First-principles data

We ran transition-state theory on rev-vdW-DF2//r2SCAN+rVV10 on the reaction C2H4(g) → C2H4* (addition to dangling bonds; one C atom bonds to each site) at the two atoms of one dimer (bare Ge and bare Ge) on clean (001) surface of silicon with 2×1 periodicity (2.36 nm² cell) (remark: r2SCAN+rVV10 missed its lab check on barriers) and found that its log10 of the rate of crossing the barrier in s⁻¹ (from the gas at 1 Torr, per free site, 400 °C) is 3.9, its log10 of the rate of crossing the barrier in s⁻¹ (from the gas at 1 Torr, per free site, 600 °C) is 3.4, its log10 of the rate of crossing the barrier in s⁻¹ (from the gas at 1 Torr, per free site, 800 °C) is 3.2, its log10 of the rate of crossing the barrier in s⁻¹ (from the gas at 1 Torr, per free site, 1000 °C) is 3.0, its log10 of the rate constant of crossing the barrier in s⁻¹ (from the adsorbed state, 400 °C) is 10.0 and its log10 of the rate constant of crossing the barrier in s⁻¹ (from the adsorbed state, 600 °C) is 10.5.
When the etch step (*Si)2(*SiF)SiF + HF(g) → (*Si)(*SiF)SiF2 + *SiH (HF breaking the Si-Si back bond; biaxially strained by -2%) on (2×1)-reconstructed Si(100) surface with each dimer atom capped by a single F (1.14 nm² cell) is calculated with transition-state theory on HSE06-D3(BJ)//r2SCAN+rVV10 with a ωB97M-V cluster correction (remark: r2SCAN+rVV10 missed its lab check on barriers), the log10 of the rate of crossing the barrier in s⁻¹ (from the gas at 1 Torr, per free site, 25 °C) is -19.9, the log10 of the rate of crossing the barrier in s⁻¹ (from the gas at 1 Torr, per free site, 250 °C) is -10.2, the log10 of the rate of crossing the barrier in s⁻¹ (from the gas at 1 Torr, per free site, 600 °C) is -4.9, the log10 of the rate constant of crossing the barrier in s⁻¹ (from the adsorbed state, 25 °C) is -15.4, the log10 of the rate constant of crossing the barrier in s⁻¹ (from the adsorbed state, 250 °C) is -3.5 and the log10 of the rate constant of crossing the barrier in s⁻¹ (from the adsorbed state, 600 °C) is 2.8.
When the etch step (*O)SiF3 + MeOH(g) → *OH + SiF3(OCH3)(g) (MeOH breaking the last Si-O back bond; once the site has reacted with 2 HF) on amorphous SiO2 surface with a coverage of 4.1 OH/nm² (at the Si that starts bonded to F at 1.56, F at 1.57, F at 1.57 and O at 1.60 Å, whose 1.60 Å bond breaks, 1.45 nm² cell) is calculated with transition-state theory on HSE06-D3(BJ)//r2SCAN+rVV10 (remark: r2SCAN+rVV10 missed its lab check on barriers; one patch of a glass that a learned potential made; one site of one small amorphous model; the surface is metastable, as it has a lower form), the log10 of the rate of crossing the barrier in s⁻¹ (from the gas at 1 Torr, per free site, 25 °C) is -7.8, the log10 of the rate of crossing the barrier in s⁻¹ (from the gas at 1 Torr, per free site, 250 °C) is -4.0, the log10 of the rate of crossing the barrier in s⁻¹ (from the gas at 1 Torr, per free site, 600 °C) is -1.8, the log10 of the rate constant of crossing the barrier in s⁻¹ (from the adsorbed state, 25 °C) is -4.9, the log10 of the rate constant of crossing the barrier in s⁻¹ (from the adsorbed state, 250 °C) is 3.0 and the log10 of the rate constant of crossing the barrier in s⁻¹ (from the adsorbed state, 600 °C) is 7.3.
When the etch step (*Ge)3GeH + HCl(g) → (*Ge)3GeCl + H2(g) (HCl replacing H) on Ge(111) with a monolayer of H (one on each outermost Ge atom) (1.25 nm² cell) is calculated with transition-state theory on rev-vdW-DF2//r2SCAN+rVV10 (remark: r2SCAN+rVV10 missed its lab check on barriers), the log10 of the rate of crossing the barrier in s⁻¹ (from the gas at 1 Torr, per free site, 25 °C) is -11.2, the log10 of the rate of crossing the barrier in s⁻¹ (from the gas at 1 Torr, per free site, 250 °C) is -4.7, the log10 of the rate of crossing the barrier in s⁻¹ (from the gas at 1 Torr, per free site, 600 °C) is -1.1 and the log10 of the rate constant of crossing the barrier in s⁻¹ (from the adsorbed state, 25 °C) is -4.6.